First-principles data

When Li2IrSe6 (space group P2_1/m) (no spin) is calculated with DFT (r2SCAN), the computed band gap is 0.92 eV.
When BePdW2O8 (space group P4_2/m) is calculated with DFT (r2SCAN), the computed band gap is 2.10 eV.
When Si(CN2)2 (space group Pn-3m) is calculated with hybrid DFT (HSE06), the computed band gap is 5.56 eV.
We ran r2SCAN+rVV10 on AgGa2As (space group C2) and found that its computed band gap is 0.00 eV.
We ran hybrid DFT (HSE06) on Ba3Sr6La6Al6Re4O35 (space group Immm) and found that its computed band gap is 2.66 eV.
We ran DFT (r2SCAN) on ScIn2N3 (space group Cm) and found that its computed band gap is 0.00 eV.
We ran hybrid DFT (HSE06) on CaGaBr3 (space group R-3c) and found that its computed band gap is 4.21 eV.
When Mg3SbP (space group C2/m) is calculated with r2SCAN+rVV10, the computed band gap is 1.41 eV.
We ran hybrid DFT (HSE06) on SrYAlTiO6 (space group P2_1) and found that its computed band gap is 4.89 eV.
We ran r2SCAN+rVV10 on AuSbO2 (space group C2/c) and found that its computed band gap is 1.21 eV.
When CsMgBe3F9 (space group P-6c2) is calculated with hybrid DFT (HSE06), the computed band gap is 9.53 eV.
When Ta2Ru3 (space group P-1) is calculated with DFT (r2SCAN), the computed band gap is 0.00 eV.
When Ba2CrRuO6 (space group P6_3mc) is calculated with DFT (r2SCAN), the computed band gap is 0.84 eV.
We ran r2SCAN+U+rVV10 on Cu2TiO4 (space group C2/c) and found that its computed band gap is 1.71 eV.
We ran DFT (r2SCAN) on YbSiN2 (space group P2_1/c) and found that its computed band gap is 0.91 eV.
When calcium carbide (CaC2) (space group I4/mmm) is calculated with DFT (r2SCAN), the computed band gap is 1.66 eV.